Calculated properties

- monoclinic RbBaCrS₄ in P2₁/m: r2SCAN+rVV10 quadrupole coupling size (Ba) 28.1 MHz, highest NQR line (Ba) 15.6 MHz, field gradient Vzz (Cr) 4.28 ×10²¹ V/m², field gradient's asymmetry (Cr) 0.00, quadrupole coupling size (Cr) 15.5 MHz, highest NQR line (Cr) 7.77 MHz
- trigonal LaPdCrO₆ in P-31c: hybrid DFT (HSE06) calculated band gap 1.82 eV
- tetragonal YAg₂Sn₂ in I4/mmm: DFT (r2SCAN) interband ε2 (3 eV) 12, interband ε2 (5 eV) 6.8
- orthorhombic SrPdSi₂ in Cmcm: DFT (r2SCAN) (remark: metallic, and in good metals electrons carry most of the heat) bulk over shear modulus 2.11, longitudinal sound speed 5.19 km/s, transverse sound speed 2.79 km/s, mean sound speed 3.12 km/s, Debye temperature 342 K, minimum lattice thermal conductivity 0.81 W/(m K)